1. TiV2CN2 (P-6m2, No. 187), constrained to the TiW2CN2 lattice: DFT (PBE) magnetic moment 0.27 μB per atom
2. FeAg (P4/mmm, No. 123): DFT (PBE) magnetic moment 1.42 μB per atom